DFT results

[the study of a defect (r2SCAN, against HSE06's band edges, with one trapped carrier's self-interaction removed)] CdZn3Se4 (P-43m), K on Cd's site: defect formation energy E_f (EF at midgap, most favorable chemical potentials) = 2.00 eV
[the study of a defect (r2SCAN, against HSE06's band edges)] zinc-blende InP (F-43m), interstitial F: defect formation energy E_f (EF at midgap, most favorable chemical potentials) = 1.02 eV